A two-dimensional (2D) nanosheet of Mg2SeI2 (R-3m) (1 layer) was studied in optB88-vdW (remark: doubtful: it includes the strain energy of another functional's geometry), where its heat of formation equals -1.4 eV per atom.
The (001) facet of barium iridium arsenide BaIrAs2 (Cmcm) (11.3 Å film) was studied in HSE06 (remark: doubtful: it includes the strain energy of another functional's geometry), where its surface energy per unit area equals 0.7 J/m².
Within AM05, the barium osmium indium oxide Ba2OsInO6 (Fm-3m) (remark: not the ground state) is found to have a maximum local spin moment of 1.807 μ_B.
Within r2SCAN+SOC, MgPd14In intermetallic (P4/mmm) is found to have a density of electronic states g(E) within roughly 0.4 eV on either side of the Fermi level of 1.097 states/eV per atom.
Within SCAN0, the zinc molybdenum oxide Zn3Mo2O9 (P21/m) is found to have a computed max. energy gap near E_F of 5.442 eV and a computed energy gap between occupied and unoccupied states of 5.442 eV.
Within AM05, Mg3Pd5AuZn3 intermetallic (Imm2) (remark: doubtful: it includes the strain energy of another functional's geometry) is found to have a mixing energy relative to MgPd2Zn and MgAu2Zn in the I4/mmm structure of 2.140 meV atom⁻¹.
Ti4FeCoIn2 intermetallic (P-1) was studied in PET-OMat-S (machine-learned potential), where its heat of formation equals -0.3 eV per atom.
Neutral Ag on the As site (site 2 of 2) in barium silver arsenide Ba8AgAs5 (I-4) (28-atom cell, from the pure elements) was studied in MS0 (remark: doubtful: it includes the strain energy of another functional's geometry), where its defect formation energy equals 2.9 eV.
Within PBEsol, the (010) surface of BaFeN3 (C2/m) (6.6 Å film) is found to have a vacuum work function of 2.8 eV.
Within BEEF-vdW, the titanium manganese cobalt arsenide Ti2MnCo6As6 (R-3) (remark: doubtful: it includes the strain energy of another functional's geometry) is found to have a heat of formation of -0.3 eV per atom.
The neutral In vacancy (site 2 of 2) in indium gallium aluminum arsenide In2GaAlAs4 (P3m1) (32-atom cell) was studied in PBEsol, where its mean outward relaxation of the nearest neighbours around the defect equals -0.389 Å and its largest host-atom relaxation distance equals 0.395 Å.
Ti3TaW4 (Cmm2) was studied in MACE-MPA-0 (machine-learned potential), where its cell volume per atom equals 16 Å^3/atom.
Within PBEsol+SOC, P incorporated on the Se sublattice (site 1 of 4) in SnVS2Se2 (Pm) (25% P) is found to have a density of electronic states g(E) within roughly 0.4 eV on either side of the Fermi level of 0.520 states/eV per atom, a M_tot per cell of 2.797 μ_B, a maximum local spin moment of 1.581 μ_B and a largest single-atom μ_orb (magnitude) of 0.028 μ_B.
The (010) surface of Cd4HgSeTe4 (Imm2) (11.4 Å film) was studied in HSE12 (remark: doubtful: it includes the strain energy of another functional's geometry), where its surface energy per unit area equals 0.3 J/m².
ScAl3N4 (P-43m) was studied in RPA@r2SCAN, where its mixing energy relative to AlN and ScN in the F-43m structure equals 95.23 meV atom⁻¹.
TiCoAl (P-62m) was studied in PET-OMat-S (machine-learned potential), where its Hill-averaged shear modulus G_H equals 58.90 GPa, its E_VRH equals 155.5 GPa, its single-crystal elastic constant C11 equals 214.3 GPa, its single-crystal elastic constant C12 equals 114.0 GPa, its single-crystal elastic constant C13 equals 118.7 GPa and its single-crystal elastic constant C33 equals 170.3 GPa.